dissociative attachment process e + SiF(OH)3 → F + Si(OH)3⁻ in the gas phase by r2SCAN-D4//ωB97X-D3(BJ) (remark: not checked against measurements) -> thermodynamic threshold (T = 0 K) 5.75 eV